Simulation summary

formula & symmetry & case & functional & remark & result \\
\hline
orthorhombic H$_{2}$NiC$_{2}$N$_{4}$ & #58 & substitutional Sb on the Ni site ($\mathrm{Sb_{Ni}}$), 1 in 4 & DD-RSH-CAM & - & computed gap between filled and empty levels 1.927 eV; net spin moment of the cell 5 μB; largest spin moment on one atom 1.832 μB \\
hexagonal Sc$_{3}$Pd$_{2}$PtSn$_{3}$ & #174 & - & PBEsol & doubtful: the cell and its end members may not have kept one structure & energy of mixing from ScPtSn and ScPdSn in the P-62m structure -5.480 meV/atom \\
Fe5Ga & C2/m & (100) surface, 13.8 Å film & r2SCAN & - & density of states within about 0.2 eV of the Fermi level 0.517 states/eV per atom; spin polarisation near the Fermi level -28.75 %; largest spin moment on one atom 2.993 μB \\
YSc2InN & P2/m & Ti substituting for Sc, 1 in 12 & r2SCAN+SOC & doubtful: it includes the strain energy of another functional's geometry & substitution energy 0.93 eV \\